DFT results

| Compound | Space group | Theory | Bulk modulus [GPa] |
|---|---|---|---|
| Zn2(NH2)F3 | #5 | r2SCAN+rVV10 | 53 |